First-principles data

compound  method  shortest bond from adsorbate Al to surface Cu [Å]  shortest bond from adsorbate Al to surface Al [Å]  shortest bond from adsorbate N to surface Al [Å]  longest Al-N bond length within the adsorbate [Å]  longest C-N bond length within the adsorbate [Å]
Al(N(CH3)2)3 adsorbed on Al/Cu-terminated θ-CuAl2(101)  rev-vdW-DF2  2.41  2.85  1.98  2.02  1.49